Computed values

According to r2SCAN meta-GGA, the LaPd2Ga(11-20) surface (space group #166) (6.6 Å slab) has a calculated E_gap of 0.00 eV.
According to HSEsol, the Ti2GaC MAX phase(10-10) surface (13.2 Å slab) has a calculated E_gap of 0.00 eV.
At the DFT-LDA level, a (100) film of Ca2Ir2In (thickness t ≈ 10 Å (ordered-cell indices), Y substitution at the outermost Ca sites) shows a calculated E_gap of 0.00 eV.
At the HSE06 hybrid DFT level, the Ni7In3(100) surface (space group #12) (13.0 Å slab) shows a calculated E_gap of 0.00 eV.
According to HSE06 hybrid DFT, Hf2Nb3MoN6 (space group #38) has a calculated E_gap of 0.00 eV.
According to HSE12s, the (100) surface of BaPdGeSi2 (space group I4mm) (8.8 Å film) has a calculated E_gap of 0.00 eV.
At the HSE06 hybrid DFT level, the FeRh2Ge(100) surface (space group #139) (4.0 Å slab) shows a calculated E_gap of 0.00 eV.
According to rMS-RPBEl, the (110) surface of Sr2Nb2O7 (space group C2/m) (16.9 Å film) has a calculated E_gap of 4.26 eV. In the lab, bulk Sr2Nb2O7 (layered perovskite, Cmc21) shows a band gap of 4.0 eV.
At the HISS level, Mo2C (space group #58) shows a calculated E_gap of 0.00 eV. Measurements on MoC0.5 (alloy, β, hexagonal, P63/mmc) find a band gap of 0 eV (a metal, no gap).
According to r2SCAN meta-GGA, a (100) film of Sc4Ga2O (thickness t ≈ 8 Å (ordered-cell indices), Y substitution at the outermost Sc sites) has a calculated E_gap of 0.00 eV.
At the HSE06 hybrid DFT level, the FrCuAs(010) surface (space group #12) (6.2 Å slab) shows a calculated E_gap of 0.40 eV.
According to r2SCAN meta-GGA, ScLiSe2 (space group #113) has a calculated E_gap of 1.37 eV.
At the HSE06 hybrid DFT level, a sheet of Co2Te2ClBr (space group #25) (2 layers thick) shows a calculated E_gap of 0.00 eV.
According to DFT (PBEsol), the layered LiMoO2(10-10) surface (space group #166) (8.0 Å slab) has a calculated E_gap of 0.00 eV.
At the DFT (PBEsol) level, LaPd4Al2 (space group #139) shows a calculated E_gap of 0.00 eV.
According to DFT-LDA, a (100) film of PtSi (about 8 Å thick) has a calculated E_gap of 0.00 eV.
At the HSE06 hybrid DFT level, Ba2SrTi2O7 (space group Cmmm) shows a calculated E_gap of 3.40 eV.
At the r2SCAN meta-GGA level, MnNb2S6 (space group #12) (remark: not the ground state) shows a calculated E_gap of 0.00 eV.
According to r²SCAN+rVV10, In (space group P4132) has a calculated E_gap of 0.00 eV. Measurements on In (phase not stated) find a band gap of 0 eV (a metal, no gap).
At the DFT (PBEsol) level, the LaHS2(110) surface (space group #11) (10.1 Å slab) shows a calculated E_gap of 2.60 eV.
According to PBEsol+DMFT, the LaNi2BiSb(100) surface (space group #129) (9.1 Å slab) has a calculated E_gap of 0.00 eV.
At the HISS+SOC level, Zr2PtSi2 (space group P4/mbm) shows a calculated E_gap of 0.00 eV.
At the HSE12s level, a (001) film of PtPd8Sn2 (thickness t ≈ 12 Å (ordered-cell indices), Ni substitution at the outermost Pd sites) shows a calculated E_gap of 0.00 eV.
According to HSE03, Pt2Au3Ag2 (space group C2/m) has a calculated E_gap of 0.00 eV.
According to DFT (PBEsol), the (010) surface of CuMoO4-III (space group P-1) (14.5 Å film) (remark: not the ground state) has a calculated E_gap of 0.00 eV.
According to HSE12s, the SrAg2Al2(110) surface (space group #129) (8.8 Å slab) has a calculated E_gap of 0.00 eV.
According to HSE12s, the MgCdZn3Te5(11-20) surface (space group #160) (8.8 Å slab) has a calculated E_gap of 2.71 eV.
According to r2SCAN meta-GGA, the NaAgIn2Te4(100) surface (space group #121) (16.0 Å slab) has a calculated E_gap of 0.56 eV.
At the r2SCAN meta-GGA level, the YHf2Zr3N6(100) surface (space group #12) (13.7 Å slab) shows a calculated E_gap of 0.00 eV.
At the r2SCAN meta-GGA level, BaMgAu2Al2 (space group #164) shows a calculated E_gap of 0.00 eV.
According to BLYP+D3(BJ), scrutinyite (PbO2) (remark: doubtful: it relaxed to a cell whose proportions differ from the given one's by over 8%) has a calculated E_gap of 0.00 eV. In experiments on PbO2 (β, P42/mnm), the optical gap is 1.7 eV.
At the BEEF-vdW level, the Sc4RuZnGa2(10-10) surface (space group #166) (6.7 Å slab) shows a calculated E_gap of 0.00 eV.